## cubic RuIr₃ (space group Pm3̄m, no. 221)
r2SCAN+SOC results
DOS within ~0.4 eV of E_F: 0.871 states/eV per atom

## La2InGa (space group P4/mmm)
r2SCAN+rVV10+SOC results
theoretical E_gap: 0.00 eV

## α-Nb₂C (space group Pnma, no. 62), point defect Pb_Nb (site 2 of 2), substitution level 1/16
r2SCAN+SOC results
substitutional energy: 4.33 eV

## KSnF3 (space group R-3), O substituting for F, 8.33% O
DD-r2SCANH results
theoretical HOMO-LUMO energy gap ΔE_HL: 4.180 eV
total magnetization of the cell: 1 μ_B
largest local magnetic moment (spin contribution): 0.194 μ_B

## KZn4P3 (space group R-3m), (11-20) surface, 8.0 Å film
HSE06 results
average nearest-neighbour interatomic distance: 2.472 Å
geometric slab thickness excluding atomic radii: 6.915 Å
closest atom–atom distance: 2.289 Å

## orthorhombic Pb₃CdS₄ (100) surface (space group Imm2, no. 44), film thickness 10.1 Å
optB88-vdW results
conduction band minimum below the vacuum level: 4.27 eV

## Sn3SiGe4 (space group Pmm2), Sb substituting for Sn (next to 2 Ge and 2 Sn), 1 in 12
r2SCAN results
DOS within ~0.4 eV of E_F: 0.177 states/eV per atom

## rhombohedral La₈AsTe₄S₃ (space group R3̄m, no. 166), point defect Br_S, substitution level 1/6
PBEsol results
substitutional energy: 1.47 eV

## cubic TaFe (110) surface (space group Pm3̄m, no. 221), film thickness 4.3 Å
HISS results
remark: doubtful: it includes the strain energy of another functional's geometry
surface energy: 2.73 J m⁻²

## cubic NbRhCo₄ (space group F4̄3m, no. 216)
HSE06 results
DOS within ~0.4 eV of E_F: 0.573 states/eV per atom
electron spin polarization in an energy window around E_F: -64.06 %
largest local magnetic moment (spin contribution): 2.153 μ_B

## trigonal Ti₂C (101̄0) surface (space group P3̄m1, no. 164), film thickness 10.5 Å
SevenNet-0 (machine-learned potential) results
surface energy: 2.56 J m⁻²

## triclinic ordered Ge₁.₅Si₂.₅C₃ (space group P1, no. 1), point defect S_C (site 6 of 6), substitution level 1/12
PBEsol results
DOS within ~0.4 eV of E_F: 0.176 states/eV per atom

## monoclinic YC (010) surface (space group C2/m, no. 12), film thickness 3.5 Å
HSE06 results
DOS within ~0.2 eV of E_F: 0.618 states/eV per atom

## D019 WIr3 (space group P63/mmc)
HSE06 results
remark: doubtful
DOS within ~0.2 eV of E_F: 0.409 states/eV per atom

## Ba2Pd4SnSb3 (space group P-4m2), neutral Sb vacancy (4-fold site), 30-atom cell, from the pure elements
r2SCAN results
ΔE_f: 1.89 eV

## cubic MgMnAu₂ (110) surface (space group Fm3̄m, no. 225), film thickness 4.5 Å
PBEsol results
work function Φ: 4.16 eV